DFT results

LDA predicts that a superlattice built from repeated rutile TiO2/ZrO2 (001) bilayers (2 and 1 cation planes in turn, stress-free, space group Cmcm, the ideal rutile cell's axes a ≤ b) (remark: not checked against measurements; the rutile cell can't hold a distortion that may lower it) has a unit-cell dimension a of 4.638 angstrom, a b lattice parameter of 4.638 angstrom, a lattice parameter c of 3.024 angstrom and a V_cell/Z of 32.52 Å3.
HSE06 predicts that substitutional Cd in Si (chemical potentials referenced to the elemental phases) (remark: not checked against measurements) has a defect formation enthalpy with the Fermi energy at midgap of 2.83 eV, a q minimizing the formation energy E_f(q) at EF = Eg/2 above the VBM of -1 e, a defect formation energy ΔHD,q (q = +1, EF = EV) of 2.70 eV, a defect formation energy ΔHD,q (q = 0, EF = EV) of 2.90 eV, a defect formation energy ΔHD,q (q = -1, EF = EV) of 3.40 eV and a defect formation energy ΔHD,q (q = -2, EF = EV) of 4.35 eV.
RPBE//r2SCAN+rVV10 gives the ligand transfer F* + BCl3 → Cl* + BFCl2, which hands Cl to a top Hf atom (originally bonded to 5 F and 3 O) on fluorinated monoclinic HfO2(-111) surface at a F coverage of 18.3 nm⁻² (surface area of 1.31 nm² per cell) (remark: not checked against measurements; a surface atom is also pulled from its site; the starting site has a lower form; the surface is metastable, as it has a lower form) an E(adsorbed products) − E(separated reactants) of -0.29 eV.
r2SCAN on HSE06 geometries predicts that N-site C in AlN (charge 0, spin 1/2, about Cs symmetry, nucleus: Al with 3 N at 1.87 to 1.89 Å and 1 C at 2.03 Å, 2.03 Å from the atom with the most spin) has a quadrupole coupling constant CQ(²⁷Al) of 8.13 MHz and a N↑ − N↓ in the atom's Voronoi cell of 0.075 electrons.
HSE06 gives HfSb2 [P4/nmm, #129] (r2SCAN-optimized geometry) a product of bulk resistivity and electron mean free path for current along a, with constant mean free path of 14.4 ×10⁻¹⁶ Ω m², a ρ₀λ product along c (constant mean free path approximation) of 56.6 ×10⁻¹⁶ Ω m² and a resistivity times electron mean free path (same λ for all states, from the directional mean of the conductivity) of 19.2 ×10⁻¹⁶ Ω m².
r2SCAN-D4//ωB97X-D3(BJ) predicts that the gas-phase dissociative ionization e⁻ + AlF3(py) → AlF2(py) + F⁺ + 2 e⁻ (py: pyridine) (remark: not checked against measurements) has a minimum energy thermochemically required for the reaction at 0 K of 24.50 eV.
PBEsol predicts that Mo3/MoS2 monolayer, freestanding, with 1 in 16 top S atoms vacant (most stable structure located, not reacted with the substrate) (remark: the same calculation in r2SCAN+rVV10 missed its lab check; each separated part has a vacancy of its own; rests on an intact structure that is metastable against reacting with the surface; the flat form isn't level) has an average adatom–adatom binding energy per atom of the cluster, isolated-adatom reference (positive = attractive) of 0.15 eV and a single-atom removal energy, referenced to an isolated adatom on the surface of -0.14 eV.
RPBE//r2SCAN+rVV10 gives the reaction AlH2* + F* + SiH4(g) → AlH3* + SiH3F(g) at a top Al atom (originally bonded to 5 F) on 5-coordinate surface site on α-AlF3(01-12) (surface area of 1.92 nm² per cell) (remark: not checked against measurements) a ΔE of ligand uptake of 0.89 eV.
HSE06 gives an N DB with three Ga back bonds near the Si3N4/GaN interfaces on the polar faces (0.8 Å into the GaN from interface 2, the N face, (000-1), of GaN against Si3N4, total charge 0, reaction: N-H + H′2 → N-H′ + HH′) (remark: one path at one site in one model; not checked against measurements) an initial state (IS) energy with the noninteracting neutral passivated defect and H2 gas molecule as the reference of 0.21 eV and a final-state energy EFS measured from the neutral passivated site and gas-phase H2 at infinite separation of 0.21 eV.
r2SCAN gives Sb replacing Si at the coincidence interface between Si-terminated CoSi2(111) and Si-terminated 3C-SiC(111) (most compressed Si site, solute density 1/1.10 nm⁻², coincidence cell 9:13, twist 13.9°, ε(SiC) = 1.5%, 1.5%) (remark: not checked against measurements; an idealized interface, with no sites tried inside the SiC) a segregation energy relative to a substitutional site in bulk CoSi2 (negative = favorable segregation) of 0.45 eV.
DD-PBE0 on HSE06 geometries predicts that O-site C in MgO (Q = 0, S = 1, symmetry ≈ D3d) (remark: such values missed their lab check; not corrected for spin contamination) has a ZFS parameter D (spin-spin only) of 21166 MHz and a magnitude of the zero-field splitting parameter E (spin-spin contribution only) of 0.00 MHz.
r2SCAN ΔSCF on r2SCAN+rVV10 geometries gives a surface Ni atom (bonded to 4 Si, and to Cl of the adsorbate; 0.2 Å above the adsorbate-free surface's top heavy atom) beside reacted SiH2Cl2 (split into ClH2Si (on Ni and Si) and Cl (on Si)) on bare NiSi(010), in the setting Pnma, whose b is the shortest axis (coverage 0.89 per nm²) (remark: its lab check passed, but had no case like this; the thin slab distorts; the surface is metastable, as it has a lower form; other products may be lower) a binding energy offset of the nickel 2p3/2 photoemission peak from the substrate's own peak of -0.93 eV, an initial-state part of BE(Ni 2p3/2) − BE(substrate Ni 2p3/2) of -0.93 eV and a Ni 2p3/2 final-state shift vs. the substrate line of 0.00 eV.
r2SCAN predicts that an O atom (bonded to 3 Ga; 2.94 Å from the defect) at an O vacancy holding one H (charge +1; as H on metal; the missing O was bonded to 1 Ga and 2 Zn; nearest metals Ga at 1.8 Å, Zn at 2.1 Å, Zn at 2.8 Å, In at 3.1 Å and Ga at 3.7 Å) in low-density non-crystalline InGaZnO4 (mass density 4.75 g/cm³) (remark: such values missed their lab check; a learned potential made the glass) has a ¹⁷O NMR quadrupolar coupling parameter C_Q of 5.35 MHz and an asymmetry parameter η of the electric field gradient tensor of 0.87.
HSE06 gives monoclinic (P21/c) HfO2 with Zn on 9.38% of the cation sites and compensating vacancies on 4.69% of the O sites (stress-free, one quasi-random Hf29Zn3O61 cell) a mean static k value at fixed strain of 16.8, a minimum principal value of the static relative permittivity tensor at fixed strain of 14.9, an intermediate principal value of the clamped static dielectric tensor of 17.6 and a largest principal static dielectric constant at fixed strain of 17.9.
r2SCAN+rVV10 predicts that the perovskite phase of KNbO3 ((001)-oriented film under -1% biaxial strain, monoclinic Cm phase, pseudocubic axes with a ≤ b) (remark: not checked against measurements; functionals give different space groups) has an avg. Nb polar shift ∥ a of 0.060 angstrom, a mean polar displacement Δ_Nb along b of 0.060 angstrom and a mean Nb polar displacement along the c axis of 0.164 angstrom.
r2SCAN + defect scattering theory gives oxygen displaced off-center from the rhodium lattice site in Rh2Si [Pnma, #62] (Wyckoff 4c site of Rh, shortest interatomic distance 2.47 Å (to Si)) (remark: not checked against measurements; another form has nearly the same energy) a Δρ0,avg/c in the dilute limit of 46.9 μΩ cm per at.%, a dilute-limit defect resistivity per at.% for current along a of 49.8 μΩ cm per at.%, a Δρ0,b/c in the dilute limit of 52.6 μΩ cm per at.% and a dilute-limit defect resistivity per at.% for current along c of 38.4 μΩ cm per at.%.
HSE06 ΔSCF gives a Si atom (bonded to 2 N at 1.75 to 1.80 Å and 2 Si at 2.31 to 2.47 Å; 1.2 Å into the Si from the interface) in a stack of Si(001) with an overlayer of Si3N4 (remark: atoms' shifts narrowly missed their lab check; one small model of the interface; the frozen core made Si's shifts 12% too large in test molecules) a ΔEB(Si 2p) referenced to the average line position inside the silicon of 1.43 eV.
PBEsol gives TiO2 in the rutile structure with Ca on 1 of the Ti sites and 1 O site left vacant in 12 formula units (most stable arrangement identified, P1 cell fully relaxed at 0 GPa) (remark: not checked against measurements; the rutile cell is partly reconstructed; the rutile cell can't hold a distortion that may lower it) a lowest optical phonon frequency ω(Γ) for the 35-atom cell with no LO-TO correction of 39 1/cm and a highest zone-centre optical phonon frequency in the 35-atom cell without LO-TO splitting of 881 1/cm.
r2SCAN-D4//ωB97X-D3(BJ) predicts that the gas-phase dissociative electron attachment e⁻ + SnH3Ph → SnH2Ph + H⁻ (remark: not checked against measurements) has a minimum energy thermochemically required for the reaction at 0 K of 2.37 eV.
HSE06 on r2SCAN geometries predicts that an O atom (bonded to 2 Ga and 2 Zn; 2.86 Å from the defect) at an O vacancy holding one H (charge +1; as H on metal; the missing O was bonded to 1 In, 1 Ga and 1 Zn; nearest metals Ga at 2.0 Å, Zn at 2.3 Å, In at 2.7 Å, Zn at 3.3 Å and Zn at 3.5 Å) in amorphous In-Ga-Zn oxide (In:Ga:Zn = 1:3:6) (remark: such values missed their lab check; a learned potential made the glass; includes a lasting rearrangement of the glass) has a ¹⁷O NMR quadrupolar coupling parameter C_Q of -2.06 MHz.
PBEsol ΔSCF on r2SCAN geometries predicts that a pair made of H in an interstitial position and H in an interstitial position in zinc-blende SiGe (an ordered alloy, charge 0, atom: Ge with 4 Si at 2.39 to 2.40 Å, 4.8 Å from the defect) (remark: such values missed their lab check; one k-point can split like atoms by about 0.3 eV) has a Ge 2p core-level shift relative to the perfect crystal of -0.03 eV.
PBEsol predicts that Σ3 [1-10] symmetric tilt GB with (112) boundary plane in fcc Rh (remark: not checked against measurements) has a work of separation of 4.57 J m⁻².
ωB97M(2) with measured sublimation enthalpies and rev-vdW-DF2's formation energy of the solid predicts that the reaction Ti(CH3CH(CH3)O)4(g) + 2 SiH3CH3(g) → TiSi2(s) + 4 CH3C(CH3)O(g) + 2/3 CH3CCH(g) + 20/3 H2(g) (remark: the same calculation in ωB97M-V missed its lab check) has a ΔH(298 K) of reaction of 6.93 eV.
r2SCAN+rVV10 predicts that lone bismuth atom on a free-standing one-layer 1H-MoS2 membrane with a small pore of two neighbouring missing S columns (at the energy maximum along the penetration reaction coordinate) has an absolute out-of-plane displacement from the sheet mid-plane of 0.01 angstrom, a Bader charge of Bi of -0.21 e, a Hirshfeld magnetic moment of Bi of 0.02 μB, a total magnetisation of 1 μB, a nearest-neighbour Bi–Mo distance of 2.55 angstrom and an E_def of the sheet of 4.35 eV.
r2SCAN+rVV10 predicts that NO on O-terminated TiN(111), with a full O layer occupying the next N layer's sites (molecular adsorption, coverage 1.08 nm⁻²) (remark: an idealized termination; a bond of the surface opens) has a d_min(N_ads-Ti_surf) of 1.89 angstrom and a largest-magnitude change in N-O bond length on adsorption (signed) of 0.028 angstrom.
r2SCAN predicts that the Al-H pair (Al on Ir's site and interstitial H) in Ir [Fm-3m] (108-site supercell, 2.14 Å apart, sharing 4 host neighbours, H beside 5 Ir) has a shortest H-Ir interatomic distance of 1.86 angstrom.
PBE0-D3(BJ) on r2SCAN+rVV10 geometries predicts that the reaction B-N + NH3 → B-NH2 + H-N of one molecule with one B-N bond in amorphous Si28B24N54C8H10 cell representing SiBCN with 8 at.% H (one typical site, d(B–N) = 1.58 Å, ∠B–N–X = 103°, 106° and 136° to this bond, attacked B coordination 3 N, leaving N coordination 3 B + 1 Si) (remark: the same calculation in r2SCAN+rVV10 missed its lab check on reaction energies; the glass is a bond-switching model; other bonds change too; this glass's gap and easiest reactions may be those of defects) has a ΔE_rxn (vs. free molecule + empty glass, negative = favourable) of 0.16 eV.
CCSD(T)//PBE0-D3(BJ) gives the gas-phase reaction ZnMe(iPr) → ZnHMe + propene (remark: not checked against measurements) a single-step barrier height in enthalpy at 298 K of 191.8 kJ mol⁻¹.
r2SCAN gives an O atom (bonded to 4 In; 3.94 Å from the defect) at interstitial H (charge -1; as H on metal; nearest metals In at 1.8 Å, In at 1.9 Å, Zn at 3.1 Å, In at 3.3 Å and Ga at 3.3 Å) in amorphous In-Ga-Zn oxide (In:Ga:Zn = 4:1:1) (remark: not checked against measurements; a learned potential made the glass; usually not the lowest form at this charge; without the cell's charged background, about 0.2 eV higher per unit of positive charge; with the core hole its sign may differ) an initial-state chemical shift of the O 1s binding energy from its mean in the defect-free film of -0.13 eV and a ΔEB(O 1s, initial state) with respect to the same site in the defect-free cell of 0.03 eV.
HSE06 predicts that a pair made of Si-site B and C-site O in 4H-SiC (4H polytype, charge 0, spin 1/2, on the hexagonal site of C and the quasi-cubic site of Si, about Cs symmetry, nucleus: Si with 4 C at 1.88 to 1.90 Å, 2.64 Å from the atom with the most spin, mean of 2 alike) has a N↑ − N↓ in the atom's Voronoi cell of 0.036 electrons, a spin-up minus spin-down s occupation in the atom's PAW sphere of 0.004 electrons, a p-orbital spin population in the atom's PAW sphere of 0.004 electrons and a Nd↑ − Nd↓ in the atom's PAW sphere of 0.009 electrons.
LDA predicts that tetragonal (P42/nmc) Hf0.5Zr0.5O2 with Ge on 9.38% of the cation sites (stress-free, one quasi-random Zr15Hf14Ge3O64 cell) (remark: not checked against measurements) has a calculated band gap Eg (counting any defect levels) of 3.99 eV.
optB86b-vdW predicts that antiparallel bilayer ZrSe2 sliding from AbC AcB to AbC BaC stacking (at 1 GPa vertical pressure, sites listed from the bottom up, capitals for anions) (remark: not checked against measurements) has a lattice constant set equal to that of the freestanding monolayer of 3.763 angstrom, a shift in the vacuum electrostatic potential step, Δ(V_above − V_below) of -197.1 mV, an out-of-plane 2D switchable polarisation (magnitude of ΔPz/2) of 0.872 pC/m, a 2D elastic stiffness constant C11 of the monolayer of 67.9 N/m and a 2D elastic stiffness constant C12 of the monolayer of 13.0 N/m.